Calculated properties

LAK on r2SCAN geometries predicts that Ge:Sb (Fd-3m, [Sb] = 2.0×10²⁰ cm⁻³, 0.463% of Ge sites) (periodic neutral impurities, r2SCAN lattice of the undoped host, spin-orbit coupling neglected, conduction band minimum taken at the L point) (remark: the same calculation in HSE06 missed its lab check; the sampled k-points may miss some valleys) has a Fermi level above the valence band edge of 0.941 eV, a rise of the absorption edge of 0.163 eV, an optical effective mass of the electrons of 0.152 m_e and a unscreened plasma energy of 1.35 eV.

LAK on r2SCAN geometries gives 4H-SiC:N (P63mc, [N] = 1.0×10²¹ cm⁻³, 2.08% of C sites) (charge-neutral periodic doping, quasicubic site bonded to 4 silicon atoms, cell fixed to the undoped r2SCAN lattice, dopant site symmetry 3m, no spin-orbit interaction) (remark: the same calculation in HSE06 missed its lab check; another form is close in energy, and other methods may prefer it) a Fermi level above the valence band edge of 3.295 eV, an optical effective mass of the electrons of 0.436 m_e and a unscreened plasma energy of 1.79 eV.

TASK on r2SCAN geometries predicts that Ge (Fd-3m) with P on 0.781% of the Ge sites (3.4×10²⁰ cm⁻³) (periodic array of neutral dopants, at the undoped r2SCAN lattice, no spin-orbit coupling, conduction band edge taken at L) (remark: the same calculation in HSE06 missed its lab check; the Fermi level is uncertain; the sampled k-points may miss some valleys) has a Fermi level above the valence band edge of 1.032 eV and a rise of the absorption edge of 0.347 eV.

HSE06 on r2SCAN geometries predicts that β-Ga2O3 (C2/m) with 2.78% Br occupancy of the O sublattice (N_Br = 1.6×10²¹ cm⁻³) (periodic array of neutral dopants, site beside 3 Ga (1 of them tetrahedral), at the undoped r2SCAN lattice, no spin-orbit coupling) (remark: this method missed its lab check; forms that distort the whole host were lower) has a Fermi level above the valence band edge of 5.257 eV, a rise of the absorption edge of 1.131 eV, an optical effective mass of the electrons of 0.452 m_e and a unscreened plasma energy of 2.20 eV.

LAK on r2SCAN geometries predicts that Si3Ge (P-4m2) with As on 2.08% of the Si sites (7.5×10²⁰ cm⁻³) (ordered alloy, periodic array of neutral dopants, site beside 2 Si and 2 Ge, at the undoped r2SCAN lattice, site symmetry mm2, no spin-orbit coupling) (remark: the same calculation in HSE06 missed its lab check; another form is close in energy, and other methods may prefer it; the sampled k-points may miss some valleys) has a Fermi level above the valence band edge of 1.268 eV, an optical effective mass of the electrons of 0.466 m_e and a unscreened plasma energy of 1.49 eV.

HSE06 on r2SCAN geometries predicts that crystalline InGaZnO4 (R3m) at a substitutional Sn doping level of 1.4×10²¹/cm³ (In-site fraction 11.1%) (crystalline, separate Ga and Zn layers, periodic dopants (q = 0), undoped r2SCAN cell, w/o SOC) (remark: this method missed its lab check) has a Fermi level above the valence band edge of 4.083 eV, a rise of the absorption edge of 1.101 eV, an optical effective mass of the electrons of 0.447 m_e and a unscreened plasma energy of 2.05 eV.

r²SCAN predicts that SiC (polytype 3C, space group F-43m, dopant Sb, C-site dopant occupancy 3.12%, concentration 1.5×10²¹ cm⁻³) (neutral dopants in a periodic supercell, undoped r2SCAN lattice parameters, without SOC) (remark: the same calculation in HSE06 missed its lab check; the Fermi level is uncertain) has a Fermi level above the valence band edge of 1.706 eV.

HSE06 on r2SCAN geometries predicts that 4H-SiC (space group P6₃mc) with 1.56% of the Si atoms replaced by P (7.6×10²⁰ cm⁻³) (charge-neutral periodic doping, quasicubic site bonded to 4 carbon atoms, cell fixed to the undoped r2SCAN lattice, dopant site symmetry 3m, no spin-orbit interaction) (remark: this method missed its lab check; another form is close in energy, and other methods may prefer it) has a Fermi level above the valence band edge of 3.372 eV, an optical effective mass of the electrons of 0.428 m_e and a unscreened plasma energy of 1.56 eV.

r²SCAN gives SnO2 (P42/mnm) with Cl on 1.04% of the O sites (5.7×10²⁰ cm⁻³) (periodic array of neutral dopants, at the undoped r2SCAN lattice, site symmetry mm2, no spin-orbit coupling) (remark: the same calculation in HSE06 missed its lab check; another form is close in energy, and other methods may prefer it) a Fermi level above the valence band edge of 2.676 eV, a rise of the absorption edge of 1.018 eV, an optical effective mass of the electrons of 0.347 m_e and a unscreened plasma energy of 1.51 eV.

r²SCAN predicts that crystalline InGaZnO4 (R3m) containing 7.7×10²⁰ cm⁻³ of substitutional Sn on 6.25% of the Ga positions (crystalline, separate Ga and Zn layers, periodic dopants (q = 0), undoped r2SCAN cell, w/o SOC) (remark: the same calculation in HSE06 missed its lab check) has a Fermi level above the valence band edge of 2.631 eV, a rise of the absorption edge of 0.890 eV, an optical effective mass of the electrons of 0.390 m_e and a unscreened plasma energy of 1.65 eV.

LAK on r2SCAN geometries predicts that SiGe (F-43m) with P replacing 1.56% of the Ge atoms (3.7×10²⁰ cm⁻³) (non-SOC calculation, ordered alloy host at its undoped r2SCAN lattice constants, periodic neutral impurity array) (remark: the same calculation in HSE06 missed its lab check) has a Fermi level above the valence band edge of 1.225 eV, an optical effective mass of the electrons of 0.353 m_e and a unscreened plasma energy of 1.20 eV.

LAK on r2SCAN geometries predicts that SiGe (F-43m) with Bi replacing 0.926% of the Si atoms (2.2×10²⁰ cm⁻³) (non-SOC calculation, ordered alloy host at its undoped r2SCAN lattice constants, periodic neutral impurity array) (remark: the same calculation in HSE06 missed its lab check; the Fermi level is uncertain) has a Fermi level above the valence band edge of 1.214 eV.